Simulation summary

r²SCAN gives CoErGe2 (Cmcm) a colour CIELAB (L*) of 69, a colour CIELAB (a*) of 5, a colour CIELAB (b*) of -2 and a colour CIELAB (C*) of 5. r²SCAN predicts that Ac2MgMnS6 (P21/c) has a field gradient Vzz (Mg) of 0.38 ×10²¹ V/m², a field gradient's asymmetry (Mg) of 0.40, a quadrupole coupling size (Mg) of 1.84 MHz, a highest NQR line (Mg) of 0.537 MHz, a field gradient Vzz (Mn) of 1.60 ×10²¹ V/m² and a field gradient's asymmetry (Mn) of 0.18. r²SCAN gives triclinic V2Mg2O7 an elastic constant (C11) of 170 GPa, an elastic constant (C12) of 69.5 GPa, an elastic constant (C13) of 68.3 GPa, an elastic constant (C22) of 151 GPa, an elastic constant (C23) of 42.1 GPa and an elastic constant (C33) of 136 GPa. r²SCAN predicts that Au3AgLa2Si4 (P-4m2) has an elastic constant (C11) of 160 GPa, an elastic constant (C12) of 78.4 GPa, an elastic constant (C13) of 91.0 GPa, an elastic constant (C33) of 159 GPa, an elastic constant (C44) of 53.5 GPa and an elastic constant (C66) of 47.6 GPa. r2SCAN+rVV10 gives C10H15As5Cu2FeI2 (P-1) an energy above hull of 80 meV/atom, a cohesive energy of 4.20 eV/atom, a density of 3.29 g/cm³ and a formation energy with spin-orbit coupling of -0.093 eV/atom. r2SCAN shifted to the HSE06 gap gives SnAuLa (F-43m) a direct absorption at 589 nm of 70 per μm and an efficiency of an ideal solar cell 0.5 μm thick by direct absorption of 4.2 %. r²SCAN gives Y5LaP6 (C2/m) an electrons per atom (filled shells, La 5d) of 2.0, an electrons per atom (filled shells, La 4f) of 0.2, a band centre from the Fermi level (filled shells, La 4f) of -1.53 eV, an electrons per atom (filled shells, Y 4d) of 1.9, an electrons per atom (filled shells, P 3p) of 4.0 and a band centre from the Fermi level (filled shells, P 3p) of -2.05 eV. r²SCAN predicts that RhCo3Mn4 (I4/mmm) has a bulk modulus of 195 GPa. r²SCAN gives Ta2HfN (P4/nmm) a mean Bader charge (Hf) of 1.83 e, a mean Bader charge (Ta) of 0.07 e and a mean Bader charge (N) of -1.97 e. r²SCAN predicts that Sn3TiLa (P63/mmc) has a colour CIELAB (L*) of 81, a colour CIELAB (a*) of -2, a colour CIELAB (b*) of 4 and a colour CIELAB (C*) of 5. r2SCAN+rVV10 gives BiLa3Te2 (Immm) a mean interband ε2 from 800 to 2500 nm of 1.5. HSE predicts that AuK2CsO (P4/mmm) has a theoretical band gap of 0.92 eV.